Computed values

Formula & Symmetry & System & Functional & Remark & Result \\
\hline
alpha-quartz SiO$_2$ & - & Pd$_{Si}$ center, lowest-energy structure taken separately for each charge & DD-r²SCAN & the supercell may bias an open shell's anisotropy; not checked against measurements & lowest principal value of the elastic dipole (positive if it expands the crystal) (charge -1, Fermi level at the valence band top) 1.5 eV; middle principal value of the elastic dipole (positive if it expands the crystal) (charge -1, Fermi level at the valence band top) 2.1 eV; highest principal value of the elastic dipole (positive if it expands the crystal) (charge -1, Fermi level at the valence band top) 8.2 eV \\
ZrSiO4 & I41/amd & vacancy of O next to interstitial H, in its lowest form at each charge & hybrid DFT (HSE06) & not checked against measurements & lowest principal value of the elastic dipole (positive if it expands the crystal) (charge -3, Fermi level at the valence band top) 4.4 eV; middle principal value of the elastic dipole (positive if it expands the crystal) (charge -3, Fermi level at the valence band top) 10.1 eV; highest principal value of the elastic dipole (positive if it expands the crystal) (charge -3, Fermi level at the valence band top) 16.2 eV \\